{"formula": "monoclinic Sn3CSi8", "sg": "No. 8", "xc": "DFT-PBEsol", "compression modulus [GPa]": 84}
{"formula": "orthorhombic Fe2CoNiB2", "sg": "No. 42", "xc": "PET-OMat-S (machine-learned potential)", "remark": "without LO-TO splitting", "maximum zone-center phonon frequency (no LO-TO splitting) [1/cm]": 530}
{"formula": "Al4PAs2Sb", "sg": "Pm", "xc": "LAK", "calculated maximum gap around the Fermi energy [eV]": 1.508, "calculated highest occupied to lowest unoccupied eigenvalue gap [eV]": 1.508}
{"formula": "SnSSe", "sg": "C2/m", "case": "sheet, 1 layer", "xc": "PBE+D3(BJ)", "mean distance to the closest neighbouring atom [Å]": 2.635, "vertical height h between the lowest and highest atoms [Å]": 3.263, "cell length a [Å]": 3.748, "b [Å]": 6.475}